HSE06 predicts that V_Cd× in cubic CdMg₃Se₄ (P4̄3m) (32-atom simulation cell) has a calculated widest gap near the Fermi level of 2.406 eV, a calculated gap between filled and empty levels of 0.000 eV, a net spin moment of the cell of 2 μB and a largest spin moment on one atom of 0.301 μB.

LDA gives V_La× (next to 1 La, 12 Ni and 3 Y) in monoclinic Ni₈YLa₃ (Cm) (36-atom simulation cell) a density of states within about 0.4 eV of the Fermi level of 0.726 states/eV per atom.

r²SCAN gives a tetragonal Ru₂Ta(001) slab (I4₁/amd) (12.0 Å slab) a surface energy of 2.87 J/m².

PBEsol gives Ti_W in orthorhombic W₂TaHfSi₂ (Fmm2) (doped with 25% titanium) a density of states within about 0.4 eV of the Fermi level of 0.650 states/eV per atom.

r2SCAN+D3(BJ) gives Nb_Zr in cubic magnesium hexafluorozirconate (1 in every 4 substituted) a net spin moment of the cell of 1 μB and a largest spin moment on one atom of 0.611 μB.

OFR2 gives TiW2Re4 (I4mm) a density of states within about 0.4 eV of the Fermi level of 0.752 states/eV per atom.

HSE06 predicts that Au substituting for Pd (12-fold site) in PdNi2Ge2 (P1) (1 in 6) has a density of states within about 0.4 eV of the Fermi level of 0.284 states/eV per atom.

r²SCAN gives P_As (next to 1 Ga and 3 In) in triclinic GaIn₅N₄As₂ (P1) (1 in every 4 substituted) a density of states within about 0.4 eV of the Fermi level of 0.057 states/eV per atom.

r²SCAN gives La7RuPt4 (Cm) a lattice constant a of 13.88 Å, a lattice constant b of 4.143 Å and a lattice constant c of 12.62 Å.

r2SCAN+D3(BJ)-ATM predicts that Cd3HgZnS5 (R3m) has a calculated band gap of 1.01 eV.

HSE06 predicts that a hexagonal CuKTe(112̄0) slab (P6̄m2) (6.6 Å slab) has a calculated smallest direct gap of 2.410 eV.

r²SCAN predicts that orthorhombic Ni₃Co₂Si₁₀ (Immm) has a formation energy of -0.42 eV per atom.

PET-OMAD-S (machine-learned potential) gives tetragonal AgAuZr₄ (P4/mmm) a bulk modulus of 108 GPa.

LDA predicts that a monoclinic Cd₄MgSeTe₄(010) slab (Cm) (4.5 Å slab) has an ionization potential of 5.77 eV.

PBEsol gives Ag_Au× (site 4 of 5) in tetragonal Ag₃Au₁₂Pd (P4/mmm) (32-site supercell, all Δμ = 0 relative to the elemental phases) a formation energy of -0.07 eV.

MACE-MPA-0 (machine-learned potential) gives orthorhombic AuMg₂Sr (Cmcm) a lowest optical phonon at the zone centre (negative if imaginary) of 46.63 cm⁻¹.

r2SCAN+SOC predicts that a neutral Mg vacancy in Mg2Pd9In (P4/mmm) (24-atom cell) has a density of states within about 0.4 eV of the Fermi level of 0.838 states/eV per atom.

PET-MAD-S 1.6 (machine-learned potential) predicts that BaScCuSe3 (P21/m) has a shear modulus (Hill average) of 28.78 GPa, a Young's modulus (Hill average) of 72.00 GPa, a Poisson's ratio (Hill average) of 0.251, a longitudinal speed of sound in a polycrystal of 4.040 km/s, a transverse speed of sound in a polycrystal of 2.329 km/s and an elastic Debye temperature of 262.7 K.

r2SCAN+rVV10 gives Ba substituting for K (site 2 of 2) in K2Li4AsSb (Pmm2) (1 in 8) a net spin moment of the cell of 0.927 μB and a largest spin moment on one atom of 0.168 μB.

HSE06 predicts that the (001) surface of YScN2 (I41/amd) (7.0 Å film) has an ionization potential of 3.74 eV.

PBEsol gives an orthorhombic CuYS₂(001) slab (P2₁2₁2₁) (12.4 Å slab) a surface energy of 0.63 J/m².

HSE06 predicts that orthorhombic MoTi₂C₃ (Pnma) has a calculated band gap of 0.00 eV.

PBEsol predicts that orthorhombic Ag₃GeS₄ (Pmn2₁) has a calculated band gap of 0.00 eV.

HSE06 predicts that tetragonal Pd₂CoFe (I4/mmm) has a net magnetic moment of 1.56 μB per atom.